{"compound": "RbTaSBr4", "space_group": "C2", "method": "r2SCAN+rVV10", "pressure derivative of the band gap [meV/GPa]": -156, "calculated volumetric deformation potential of the energy gap [eV]": 2.26, "calculated change in the smallest direct energy gap per unit volumetric strain [eV]": 1.73, "bulk modulus under hydrostatic loading [GPa]": 14.5}